Simulation summary

Formula	Space group	Case	Method	Shortest Bi nearest-neighbor distance [Å]
BiSe	P2<sub>1</sub>/c, #14	-	PBE+D3(BJ)	2.755
beta-BiI	C2/m	started as C2/m (form 1)	PBE+D3(BJ)	3.040
TaBiSe<sub>4</sub>	C2/c, #15	-	PBE	2.838